Computed values

r²SCAN+rVV10 with HSE06 band edges run on Mg3CdTe4 (space group P-43m), Si on Te's site, an ordered alloy finished: E_ZPL (hole capture, initial charge -1) = 1.40 eV, Franck–Condon relaxation energy on hole trapping by the -1 charge state = 0.44 eV, average phonon energy for hole capture in charge state -1 = 25 meV, lower bound on the HR factor for hole capture at charge -1 = 17.8, classical barrier ΔEb for non-radiative hole capture in the -1 charge state = 0.52 eV, emission linewidth at 300 K for hole capture by the -1 charge state = 0.37 eV
rev-vdW-DF2 run on Ru(Me-amd)2(CO)2 adsorbed on Ru(0001) precovered with 23.9 B per nm², 1.59 nm² cell, Me-amd: N,N'-dimethylacetamidinate (remark: this method missed its lab check on clean surfaces; the surface itself rearranges; the search may have missed a lower arrangement of the layer; the clean surface was searched harder than the layer; it binds differently on the clean surface) finished: adsorption energy penalty vs. the clean surface (positive = weaker binding) = 1.80 eV
r²SCAN run on non-crystalline In-Zn oxide of metal composition In:Zn = 1:5, Zn atom (bonded to 5 O; 2.55 Å from the defect) at interstitial H (charge +1; as a hydroxyl; nearest metals Zn at 2.4 Å, Zn at 2.5 Å, Zn at 2.5 Å, Zn at 2.6 Å and Zn at 2.6 Å) (remark: not checked against measurements; a learned potential made the glass; includes a lasting rearrangement of the glass; without the cell's charged background, about 0.2 eV higher per unit of positive charge; with the core hole its sign may differ) finished: initial-state Zn 1s core-level binding energy shift relative to the Zn average in the defect-free film = -0.19 eV, initial-state Zn 1s core-level binding energy shift relative to the same atom in the defect-free structure = 0.05 eV
r²SCAN on r²SCAN+rVV10 geometries run on bare MgO(100), F atom (bonded to C; F-C 1.37 Å; one of 3 alike) of intact adsorbed hexafluoroacetylacetone (enol), coverage 0.71 per nm² (remark: at best metastable, as a reacted form is lower; a bond of the surface opens) finished: ground-state Bader charge of F = -0.68 e, final-state partial charge on F from Bader analysis, including the charge of the core hole = 0.04 e, Bader electron gain ΔN of the adsorbate in response to core ionization (overestimates the transferred charge) = 0.10, spread of the F 1s initial-state shifts across like atoms (highest minus lowest) = 0.16 eV
LAK on r²SCAN geometries run on non-crystalline In-Zn oxide of metal composition In:Zn = 2:1, O atom (bonded to 2 In and 2 Zn at 2.04 to 2.31 Å), melt-quench model no. 7, without defects (remark: such values missed their lab check; a learned potential made the glass) finished: C_Q(¹⁷O) = -2.76 MHz
optB88-vdW//rev-vdW-DF2 run on the reaction [CH3][N]1[SiH2]2[N]([CH3])[C]12[CH3]* → cyclo[C(CH3)N(CH3)SiH2N(CH3)]* on Ni/Si-terminated NiSi(010) (axes b < a < c) (remark: the same calculation in rev-vdW-DF2 missed its lab check; a bond is so stretched that an adsorbate may be little more than its pieces; further bonds break past the saddle) finished: energy barrier for the surface reaction from the adsorbed initial state = 0.38 eV
RPBE//rev-vdW-DF2 run on atomic H adsorbed on Si-terminated TaSi2(10-12) precovered with 3.9 N(CH3)2 per nm², 1.53 nm² cell (remark: the same calculation in rev-vdW-DF2 missed its lab check on clean surfaces; the surface itself rearranges) finished: E_form (ref. H2(g)) = -0.21 eV, adsorption energy penalty vs. the clean surface (positive = weaker binding) = 0.01 eV
r²SCAN with a full core hole run on non-crystalline In-Ga oxide of metal composition In:Ga = 1:1, mean spectrum of 8 random O atoms, pristine structure from quench run 8, 1 eV line broadening, absolute energy scale set by the measured peak of ZnO (remark: such values missed their lab check; a learned potential made the glass) finished: rising-edge energy at 0.25 Mb in the O K-edge absorption spectrum = 532.36 eV, intensity-weighted mean energy of the O K-edge absorption (528–548 eV) = 538.63 eV, energy position of peak 1 of 2 in the O K-edge X-ray absorption near-edge structure = 534.5 eV, energy of the 2nd of 2 peaks in the O K-edge XANES = 537.9 eV
r²SCAN+rVV10 run on hydroxylated monoclinic ZrO2(-111), with 4.5 bridging OH per nm², surface O atom (bonded to 3 Zr, and to Mo of the adsorbate; 0.7 Å below the adsorbate-free surface's top heavy atom) beside intact adsorbed MoOCl4, coverage 0.75 per nm² (remark: a bond of the surface opens) finished: shortest O–Zr bond length = 2.30 Å, longest O–Zr bond = 2.43 Å, O–Mo bond length to the adsorbate = 2.07 Å
r²SCAN+rVV10 with PBEsol's Born charges and ε∞ run on NaCl-type MgO supercell (16 f.u.) with 2 B substituting for Mg and 1 Mg vacancy, lowest arrangement found, stress-free, space group Fmm2, pseudocubic axes a ≤ b ≤ c, single domain at 0 K and fixed strain (remark: this method missed its lab check; r2SCAN+rVV10 misses the rise in permittivity seen in real (Be,Mg)O films) finished: orientationally averaged static dielectric constant = 9.35, εs along a = 8.38, static dielectric constant along b = 8.38, c-axis static dielectric constant = 11.3
HISS run on Al on Si's site with added H near the interface of nitrided SiO2 on 4H-SiC(11-20), 2.1 Å into the 4H-SiC from interface 1 (remark: one site in one model; a metastable level in HSE06; the passivant doesn't stay bonded at the defect; its depth differs with its charge; the same calculation in HSE06 missed its lab check) finished: (-1/-2) charge transition level above the VBM of 4H-SiC = 2.67 eV
HSE06 on r²SCAN geometries run on amorphous InGaZnO_x (In/Ga/Zn molar ratio 2/1/3), O atom (bonded to 1 In and 3 Zn; 2.81 Å from the defect) at an O vacancy holding two H (charge 0; as two H on metals; the missing O was bonded to 3 In and 1 Zn; nearest metals In at 2.0 Å, In at 2.1 Å, Zn at 2.5 Å, In at 2.6 Å and Zn at 3.2 Å) (remark: such values missed their lab check; a learned potential made the glass) finished: C_Q(¹⁷O) = 2.86 MHz
r²SCAN on HSE06 geometries run on hafnium dioxide (space group No. 29), Sc_{Hf}, charge 0, spin 1/2, about C1 symmetry, nucleus: O with 3 Hf at 2.03 to 2.21 Å, 2.59 Å from the atom with the most spin (remark: a lower, rearranged state exists; the electron may be partly the host's own; in a test radical the isotropic part was over 25% off the all-electron value) finished: Fermi contact hyperfine coupling a_iso of ¹⁷O = -17.4 MHz, ¹⁷O anisotropic HFCC A_aniso (A∥ = A_iso + 2A_aniso) = -17.1 MHz
r²SCAN+rVV10 run on amorphous SiO2 surface bearing 1.4 free OH groups per square nanometer, etch step (*O)3Si(OH) + HF(g) + NH3(g) → (*O)3SiF + H2O(g) + NH3(g) (HF replacing OH, with NH3 as the proton's relay), initial d(Si-O) = 1.62, 1.64, 1.64, 1.66 Å at the reacting Si, 1.62 Å bond broken, cell area 1.45 nm² (remark: not checked against measurements; one patch of a glass that a learned potential made; one site of one small amorphous model; other bonds change too; the surface is metastable, as it has a lower form) finished: reaction energy ΔEr (free reactants → free products) = -0.42 eV
B3LYP-D4/C-PCM run on first intermediate in the aqueous cleavage of the Ge-O bond of Ge(GeH3)3-OH (a cluster model of germanium) by HF2⁻, 3 further explicit waters, etchant at 1 mol/L, associative path; at this point: adduct finished: Ge–O_LG distance (LG: leaving group) = 1.970 Å, Ge–F distance to the incoming group = 2.372 Å
rev-vdW-DF2 run on the reaction RhCl(CO)2* + H* → Rh(CO)2* + HCl* on Rh(211) precovered with 11.2 H per nm², 1.07 nm² cell (remark: the barrier may be too low, as DFT didn't follow the whole path; DFT didn't follow the whole path) finished: Rh-Cl bond length in the transition state (breaking bond) = 3.77 Å, Cl-H bond length in the transition state (forming bond) = 1.31 Å, ν‡ (magnitude of the imaginary frequency, fixed slab) = 135 cm⁻¹, Q_ads^TS (Bader, net) = -0.10 e, ZPVE correction to the forward barrier height = -0.01 eV
r²SCAN run on InGaZnO4 in a low-density amorphous state at 5.24 g/cm³, Ga atom (neighbours O at 1.80, 1.86 and 1.87 Å; nearest metal Zn at 2.66 Å; 2.66 Å from the defect) with the most spin in its sphere at an O vacancy holding one H (charge 0; as H on metal; the missing O was bonded to 2 In and 2 Zn; nearest metals In at 2.0 Å, Zn at 2.2 Å, Zn at 2.2 Å, In at 2.2 Å and Ga at 2.7 Å) (remark: a learned potential made the glass; it may ionize in a larger cell; this form is never the stable one in HSE06) finished: l = 0 component of the spin population in the atom's PAW augmentation sphere = 0.077 electrons, p-projected spin density integrated over the atomic PAW sphere = 0.091 electrons, d-projected spin population within the atomic PAW sphere = 0.016 electrons
rev-vdW-DF2 run on NH2/H-terminated AlN(10-10) (one NH2 on each surface Al, one H on each surface N), band of the N-H stretch of weakly hydrogen-bonded NH bonded to Al and Hf (one mode per cell) at the reacting site after the step N-H* + Hf(NEtMe)4 → N-Hf(NEtMe)3* + HNEtMe, supercell cross-section 0.9 nm² (remark: the product may have lower forms) finished: average length of the stretching bonds = 1.034 Å
r²SCAN+rVV10 run on Y2Si2O7 glass, reaction Y-O + NH3 → Y-NH2 + H-O of one molecule with one Y-O bond, at one 2.26 Å bond picked for a low transition state and for a low product, with the attacked Y bonded to 8 O, and the leaving O to 1 Si and 2 Y at angles of 98° and 141° to the bond, at the transition state (remark: a learned potential made the glass; other bonds change too; the attacked bond doesn't fully break) finished: imaginary frequency ν‡ with the rest of the glass network frozen = 434 cm⁻¹, interatomic distance from the attacked Y center to the leaving-group O = 2.70 Å, d(Y–N) between the attacked atom and the N from the molecule = 2.32 Å, distance between the attacking molecule's nitrogen and the transferring hydrogen = 1.95 Å, distance d(O–H) between the leaving and transferred atoms = 0.99 Å
r²SCAN with semicore states run on amorphous InGaZnO_x (In/Ga/Zn molar ratio 2/3/1), O atom (bonded to 1 In, 1 Ga and 1 Zn at 1.82 to 2.07 Å), melt-quench model no. 4, without defects (remark: such values missed their lab check; a learned potential made the glass; the sign means little, as η is near 1) finished: C_Q(¹⁷O) = -5.47 MHz
rev-vdW-DF2 run on cyclopentadiene adsorbed on Al-terminated Ni2Al3(10-11) finished: minimum adsorbate–surface C–Al distance = 2.09 Å, longest intra-adsorbate C-C bond length = 1.56 Å
r²SCAN run on Mo at the coincidence interface of Ir(111) with Al-terminated α-Al2O3(0001), substituting on the most compressed Ir site, one solute atom per 0.77 nm², matched at 3:1 surface cells, rotated by 30°, Al2O3 strained by -1.1% and -1.1% (remark: not checked against measurements; an idealized interface, with no sites tried inside the Al2O3; the cell's two interfaces act on each other across the thin layer) finished: impurity segregation energy with respect to the substitutional position in bulk Ir (negative = attractive) = -0.37 eV
HSE run on Mn adsorbed on free-standing single-layer 2H-WSe2 (remark: such values missed their lab check) finished: (0/+) level relative to the valence band maximum = 1.18 eV, (0/+) level's depth below the conduction band minimum = 0.89 eV, absolute (+1/0) transition level (vacuum level = 0) = -4.29 eV
r²SCAN run on Sn solute at the fcc Ir Σ5 (001) twist grain boundary, 1 solute atom per 0.74 nm² (remark: only its sign was checked against measurements) finished: Δ(2γ_int) per solute atom in the Rice-Wang model, solute at its most stable site on either fracture surface (negative = embrittling) = -2.09 eV, change in the Griffith work of interfacial separation due to the solute (most stable site on either fracture surface) = -0.45 J/m²